Simulation summary

An O atom (bonded to 3 Zn at 1.89 to 1.95 Å) in amorphous In-Ga-Zn oxide (In:Ga:Zn = 1:1:4) (defect-free, quenched sample 6) was studied in LAK on r²SCAN geometries (remark: such values missed their lab check; a learned potential made the glass), where its C_Q(¹⁷O) equals 4.48 MHz. Within LAK on r²SCAN geometries, an O atom (bonded to 3 Ga; 3.88 Å from the defect) at an O vacancy holding two H (charge 0; as two H on metals; the missing O was bonded to 1 In, 1 Ga and 1 Zn; nearest metals Ga at 1.8 Å, Zn at 1.9 Å, In at 2.2 Å, Ga at 3.2 Å and Ga at 3.5 Å) in amorphous oxide with a metal composition of In:Ga:Zn = 3:2:1 (remark: such values missed their lab check; a learned potential made the glass) is found to have a C_Q(¹⁷O) of 5.88 MHz. Within LAK on r²SCAN geometries, an O atom (bonded to 4 Zn at 1.94 to 2.11 Å) in a-GaZnO (Ga:Zn = 1:5) (no defects, quench #7) (remark: such values missed their lab check; a learned potential made the glass; the sign means little, as η is near 1) is found to have a C_Q(¹⁷O) of 1.92 MHz. An O atom (bonded to 1 In and 3 Ga; 2.91 Å from the defect) at interstitial H (charge -1; as a hydroxyl; nearest metals Ga at 2.3 Å, In at 2.6 Å, In at 2.7 Å, Ga at 2.7 Å and Ga at 2.7 Å) in a-InGaO (In:Ga = 1:1) was studied in LAK on r²SCAN geometries (remark: such values missed their lab check; a learned potential made the glass; metals trap two of the electrons, and in HSE06 such forms are almost never as stable as charge +1; includes a lasting rearrangement of the glass), where its C_Q(¹⁷O) equals 2.45 MHz.